Calculated properties

Crystal; Space group; System; Theory; Remark; ⟨ε∞⟩; Orientationally averaged refractive index in the long-wavelength limit
monoclinic YFCl₂; C2/c, no. 15; -; DFT-PBEsol; -; 3.555; 1.885
cubic Ca₃PBr₃; Pm3̄m, no. 221; uniaxial [001] strain of -1%; DFT (LDA); doubtful; 5.549; 2.356